First-principles data

hydroxylated m-ZrO2(-111) at a bridging OH coverage of 4.5 nm⁻², S atom (bonded to 3 O and C) of intact adsorbed MeSO3H, coverage 0.75 per nm²
functional: r2SCAN ΔSCF on r2SCAN+rVV10 geometries
remark: not checked against measurements; at best metastable, as a reacted form is lower; a bond of the surface opens
chemical shift ΔE_b of the S 2p3/2 core level relative to S with 3 O and one C as bonded neighbours in an isolated CH3SO3H molecule: -1.30 eV
initial-state part of the S 2p3/2 shift (relative to S bonded to 3 O and C in gaseous MeSO3H): -0.01 eV
final-state (screening) part of the S 2p3/2 shift (relative to S bonded to 3 O and C in gaseous MeSO3H): -1.29 eV

Sr+W co-substituted Hf0.5Zr0.5O2 with the tetragonal P42/nmc structure (cation-site fractions: 3.12% Sr, 3.12% W), stress-free, one quasi-random Hf15Zr15SrWO64 cell
functional: HSE06 on r2SCAN+rVV10 geometries
remark: the same calculation in r2SCAN+rVV10 missed its lab check
total energy difference with respect to the polar Pca2_1 polymorph: 30.2 meV per formula unit

stibnite (antimony(III) sulfide), phosphorus in an interstitial position
functional: r2SCAN+rVV10 with HSE06 band edges
remark: a lower state may be missing
(3+/+) transition level above the valence band: 0.96 eV
(3+/+) transition level below the conduction band: 0.86 eV
(+/-) transition level above the valence band: 1.05 eV
(+/-) transition level below the conduction band: 0.78 eV

adsorbed CHF3 on bare Pd(111), coverage 0.95 per nm², intact
functional: rev-vdW-DF2
remark: the same calculation in r2SCAN+rVV10 missed its lab check
adsorption energy (negative if bound): -0.20 eV

interstitial H near the pseudomorphic Al0.5Ga0.5N/GaN(0001) interface, 6.3 Å into the Al0.5Ga0.5N from interface 1, the Ga face, (0001), of GaN against Al0.5Ga0.5N, bonded to 1 Ga + 1 N at charge +1, bonded to 2 Al + 1 Ga at charge -1
functional: HISS
remark: one site in one model; one charge is only metastable; the H stays a proton, with its electrons on the stack's own atoms; the same calculation in HSE06 missed its lab check
thermodynamic charge-state transition energy (+1/0) from the valence band top of GaN: 4.17 eV

amorphous InGaO_x (In/Ga = 2/1), In atom (bonded to 5 O at 2.00 to 2.18 Å) (the lower in coupling of 2 such), defect-free, quenched sample 8
functional: LAK on r2SCAN geometries
remark: such values missed their lab check, which had only other elements; a learned potential made the glass
¹¹⁵In quadrupolar coupling constant C_Q: 139 MHz

cyclo[C(CH2O)CHCHCHCH]* + * → cyclo[C(CHO)CHCHCHCH]* + H* over Pt(111)
functional: r2SCAN+rVV10//rev-vdW-DF2
remark: the same calculation in rev-vdW-DF2 missed its lab check
energy barrier for the surface reaction from the adsorbed initial state: 0.36 eV

ordered Hf0.5Zr0.5O2 [#7], silver atom occupying a hafnium lattice site, polar orthorhombic phase, Hf and Zr in alternate (001) planes, charge +1, spin 1, about C1 symmetry, nucleus: O with 1 Ag at 2.06 Å, 1 Hf at 2.20 Å and 2 Zr at 2.20 to 2.34 Å, 2.52 Å from the atom with the most spin
functional: DD-PBE0 on HSE06 geometries
remark: a lower, rearranged state exists
isotropic hyperfine parameter a for ¹⁷O: -10.6 MHz
¹⁷O dipolar hyperfine coupling T (A∥ = a_iso + 2T): -5.67 MHz
C_Q(¹⁷O): -5.30 MHz
Voronoi spin population of the atom: 0.086 electrons

H interstitial close to the Si(001)/HfSiO4 interface, 0.1 Å into the Si from interface 2, the lower (001) face of Si against HfSiO4, bonded to 1 O at charge +1, bonded to 1 Si at charge -1
functional: HSE06
remark: one site in one model; its rebonding leaves an atom further out short of a bond; this method missed its lab check
effective correlation energy U_eff at charge state 0: -0.55 eV

a-InGaZnO4 terminated by OH at an areal density of 6.9 nm⁻², band of the symmetric Si-C stretch of CH3 bonded to Si (one mode per cell) at the reacting site after the step O-H* + SiMe3(NMe2) → O-SiMe3* + HNMe2, 1.2 nm² cell
functional: rev-vdW-DF2
remark: not checked against measurements; one small patch, and a learned potential made the glass; the product may have lower forms
IR intensity per cell from the dynamic dipole normal to the surface: 1.9 km/mol

shorted capacitor of wurtzite Al0.67Sc0.33N (0001) on Pt(111) and under Ti(0001), 8 cation planes thick, ordered alloy with zigzag chains of the rarer cation, fcc Pt and hcp Ti strained to fit the film, single domain, polarized away from the top interface, planes counted from the interface that the polarization points away from
functional: r2SCAN+rVV10
remark: not checked against measurements; an electrode reconstructed; an interface reacted
DOS at the Fermi level in cation layer 7: 0.010 per eV per cation
DOS at the Fermi level in cation layer 8: 0.020 per eV per cation

reaction H2O* + Cl* → HCl* + OH* on Ni/Si-terminated NiSi(010) (axes b < a < c)
functional: r2SCAN+rVV10//rev-vdW-DF2
remark: the same calculation in rev-vdW-DF2 missed its lab check; the top lies below the separated reactants or products
activation energy relative to the separately adsorbed reactants: 0.49 eV

isolated Zn adatom on Ag(111) at an A step (square microfacet)
functional: r2SCAN+rVV10
remark: this method missed its lab check on barriers
E_a for hopping on the upper terrace: 0.069 eV
ledge diffusion barrier, hopping at the foot of the step: 0.308 eV
ΔE_ES for the hopping mechanism, E_TS(descent) − E_TS(terrace): 0.115 eV
step-edge exchange barrier for downward transport, referenced to the adatom at the upper edge: 0.209 eV
Ehrlich-Schwoebel (ES) barrier, exchange mechanism, as descent saddle minus terrace saddle: 0.142 eV

α-quartz SiO2(10-10) with 7.6 vicinal silanols per nm², etch step (*O)3Si(OH) + HCl(g) → (*O)2SiCl(OH) + *OH (HCl breaking the Si-O back bond), 1.31 nm² cell
functional: transition-state theory on HSE06-D3(BJ)//r2SCAN+rVV10 with a ωB97M-V cluster correction
remark: r2SCAN+rVV10 missed its lab check on barriers
log10 of the forward rate per vacant site (s⁻¹) from the gas at a reactant partial pressure of 1 Torr and 25 °C: -30.0
log10 of the forward rate per vacant site (s⁻¹) from the gas at a reactant partial pressure of 1 Torr and 250 °C: -16.1
log10 of the forward rate per vacant site (s⁻¹) from the gas at a reactant partial pressure of 1 Torr and 600 °C: -8.6
log10 of the rate constant in s⁻¹ for passage from the adsorbed state through the TS at 25 °C: -26.1
log10 of the rate constant in s⁻¹ for passage from the adsorbed state through the TS at 250 °C: -9.6
log10 of the rate constant in s⁻¹ for passage from the adsorbed state through the TS at 600 °C: -0.8

pristine bixbyite Y2O3(111) surface, reaction YCl3(N2H4)* + N2H4(g) → YCl3(N2H4)2* at a top Y atom (originally bonded to 5 O), 1.94 nm² cell
functional: r2SCAN+rVV10
remark: not checked against measurements; a state may be metastable
energy of reaction for ligand uptake: -0.85 eV

amorphous InGaO_x (In/Ga = 1/5), O atom (bonded to 3 Ga; 2.57 Å from the defect) at interstitial H (charge -1; as H on metal; nearest metals Ga at 1.6 Å, In at 2.1 Å, Ga at 3.0 Å, Ga at 3.0 Å and Ga at 3.3 Å)
functional: r2SCAN
remark: not checked against measurements; a learned potential made the glass; usually not the lowest form at this charge; without the cell's charged background, about 0.2 eV higher per unit of positive charge; with the core hole its sign may differ
initial-state chemical shift of the O 1s binding energy from its mean in the defect-free film: 0.11 eV
initial-state O 1s core-level binding energy shift relative to the same atom in the defect-free structure: -0.49 eV

CH3CH(CH3)NH* → CH3CH(CH3)N* + H* step on a η2-CuAl(001) slab with Al/Cu termination, Miller indices referred to axes b < c < a
functional: r2SCAN+rVV10//rev-vdW-DF2
remark: not checked against measurements
reaction energy with each species adsorbed separately: 0.72 eV

(2×2) phase of fcc-site O on Ir(111) at 1/4 ML coverage, Si atom (bonded to 3 H and N) of intact adsorbed SiH3(NEt2), coverage 0.98 per nm²
functional: RPBE ΔSCF on r2SCAN+rVV10 geometries
remark: not checked against measurements; at best metastable, as a reacted form is lower
core-level Si 2p3/2 binding-energy shift (relative to Si bonded to 3 H and N in gaseous SiH3(NEt2), after adding the adsorbate-free surface's work function): -0.25 eV

amorphous In-Ga-Zn-O (In:Ga:Zn = 2:1:3), metal with a share of the trapped electrons at interstitial H (charge -1; with two electrons trapped on metals)
functional: LAK ΔSCF on r2SCAN geometries
remark: not checked against measurements; a learned potential made the glass; without the cell's charged background, about 0.2 eV higher per unit of positive charge; most sites may ionize in a larger cell; some sites include a lasting rearrangement of the glass; most sites are probably less stable than at charge +1
site-averaged Zn 2p CLS (12 Zn sites, site BE minus mean Zn BE in the defect-free film): -0.21 eV
minimum Zn 2p core-level binding-energy shift over 12 Zn sites (relative to the Zn mean in the defect-free film): -0.47 eV
highest Zn 2p core-level shift among 12 Zn sites, relative to the mean Zn 2p binding energy of the defect-free film: 0.27 eV

amorphous In-Ga-Zn-O (In:Ga:Zn = 3:1:2), In atom (bonded to 5 O; 3.86 Å from the defect) at an O vacancy holding two H (charge 0; as two H on metals; the missing O was bonded to 4 In; nearest metals In at 2.1 Å, In at 2.2 Å, In at 2.5 Å, In at 2.5 Å and Ga at 3.6 Å)
functional: HSE06 on r2SCAN geometries
remark: such values missed their lab check, which had only other elements; a learned potential made the glass
¹¹⁵In quadrupolar coupling constant C_Q: -193 MHz

wurtzite gallium(III) nitride, pair made of a silicon atom occupying a gallium lattice site and a missing gallium atom, in its lowest form at each charge
functional: DD-r2SCAN
remark: not checked against measurements
relaxation volume for q = -1, E_F at the VBM: -2.7 Å^3
Ω_rel for q = -1 with E_F at the conduction-band minimum: -8.7 Å^3
change in formation energy per unit tensile biaxial strain in the (001) plane for charge state -1 with the Fermi level at the valence band maximum: 65 meV/%
strain derivative of the defect formation energy for uniaxial stress along [100] (tensile strain positive), charge state -1, E_F at the VBM, minimum over defect orientations: -3 meV/%
max. dE_f/dε over orientations (uniaxial stress ∥ [100], tensile ε > 0, q = -1, E_F = E_VBM): 50 meV/%

reaction [WO2(C3H2O4)(OH)(H2O)]⁻ + C3H4O4 ⇌ [WO2(C3H3O4)2(OH)]⁻ + H2O in aqueous solution, ligand, in any protonation state: malonate
functional: LC-ωPBE-D3(BJ)/SMD//B3LYP-D4 with no outer waters
remark: not checked against measurements, and ωB97M-V/SMD's mean absolute error on binding constants is 9.3 log units
decimal logarithm of the equilibrium constant K at 25 °C: -0.6

Hf0.5Zr0.5O2 (orthorhombic, (100) orientation) on SiO2 (amorphous), Si atom (bonded to 4 O at 1.61 to 1.74 Å and 1 H at 1.62 Å; bonded to the added H; 0.5 Å into the amorphous SiO2 from the interface) at interstitial H (charge -1; 0.4 Å into the amorphous SiO2 from the interface) in a stack
functional: PBEsol ΔSCF on HSE06 geometries
remark: atoms' shifts narrowly missed their lab check; one small model of the interface; the alloy is an ordered stand-in; the frozen core made Si's shifts 12% too large in test molecules
initial-state contribution to the Si 2p core-level shift relative to the same atom without the defect: -0.43 eV
final-state component of the Si 2p CLS vs. the same atom in the defect-free cell: -0.23 eV

zinc-blende gallium(III) phosphide [#216], osmium atom occupying a gallium lattice site, net spin 1 μB at charge 0 and 2 μB at charge -1
functional: HISS
remark: the spin is unsure; such values missed their lab check
PL FWHM (0 K, electron capture, initial charge 0): 0.15 eV
FWHM at 0 K of the luminescence from hole capture by a centre of charge -1: 0.15 eV